First-principles data

Q: What does PBEsol give for Nb-doped KTaO<sub>3</sub> perovskite (4 Nb replacing Ta per 8 f.u.) (single quasi-random supercell, zero stress) (remark: not checked against measurements)?
A: The total energy minus the combined energy of 0.5 KTaO<sub>3</sub> and 0.5 KNbO<sub>3</sub>, each in the perovskite structure is 7.0 meV per formula unit.